Computed values

[rev-vdW-DF2] S3 Se1 Sn1 Zr1 (P3m1), -0.75% biaxial strain in the (0001) plane: theoretical energy gap = 0.36 eV
[DFT (PBEsol)] Mg1 O4 Zn3 (Cm): formation enthalpy = -1.76 eV atom⁻¹
[DFT (PBEsol)] C1 Hf4 N2 (I4/mmm): cell parameter a = 4.516 Å, unit-cell parameter c = 9.177 Å, mass per unit volume = 13.38 g/cc, mean NN distance = 2.231 Å
[MACE-MPA-0 (machine-learned potential)] Fe9CoPd2 (P4/mmm): Voigt–Reuss–Hill shear modulus = 69.73 GPa, Hill Young's modulus EH = 185.3 GPa, C11 = 303.5 GPa, C12 = 77.49 GPa, C13 = 162.2 GPa, C33 = 216.7 GPa
[hybrid DFT (HSE06)] Mn1 Se1 (I-4m2): largest local magnetic moment (spin contribution) = 4.326 μ_B
[DFT (PBEsol)] Mg1 N2 Sn1 (P3m1) (remark: doubtful): C44 = 48.17 GPa, ν (Hill average) = 0.300, polycrystalline longitudinal sound velocity = 6.257 km s⁻¹, transverse sound velocity vt of the polycrystalline aggregate = 3.344 km s⁻¹, ΘD (elastic) = 461.0 K
[PBE+D3(BJ)] Ga1 In1 S2 (R3m), on the lattice of InGaSe2: theoretical smallest direct gap = 0.537 eV
[DFT (PBEsol)] Al2 Ba1 O6 Sn1 (R32), at 7.5 GPa: conduction-band effective mass = 0.20 m₀
[MACE-MPA-0 (machine-learned potential)] Ge2Bi3SbTe8, sheet, -1.5% biaxial strain in its plane: energy difference ΔE with respect to the unstrained lattice = 2.901 meV atom⁻¹, average in-plane stress (tensile positive) = -1.344 N/m
[r2SCAN+rVV10] Na3SbO4 (P-43n), +2% biaxial strain in the (111) plane: conduction-band effective mass = 0.42 m₀
[AM05] Cu2S (Fm-3m): formation enthalpy = 0.00 eV atom⁻¹; vs experiment: Cu2S (phase not stated): formation enthalpy = -81.17 kJ/mol (298.15 K)
[PET-MAD-S 1.6 (machine-learned potential)] Cd1 Cu4 S8 Sn2 Zn1 (P-42m), +0.5% biaxial strain in the (001) plane: volume per atom = 20.6 Å³/atom